* Al(acac)Cl2 adsorbed on Al/Cu-terminated η2-CuAl(001) (axes b < c < a), acac: acetylacetonate: rev-vdW-DF2 ZPE change on adsorption -0.03 eV, total net Bader charge summed over the adsorbate atoms -1.97 e, ΔΦ (after minus before adsorption) at one adsorbate per 1.48 nm² 0.40 eV, highest-frequency harmonic mode of the adsorbate 3066 cm-1
* Al(N(CH3)2)2(Me-amd) adsorbed on Al/Cu-terminated θ-CuAl2(101), Me-amd: N,N'-dimethylacetamidinate: rev-vdW-DF2 ZPE change on adsorption 0.12 eV, total net Bader charge summed over the adsorbate atoms -0.50 e, ΔΦ (after minus before adsorption) at one adsorbate per 1.88 nm² -1.42 eV, highest-frequency harmonic mode of the adsorbate 3082 cm-1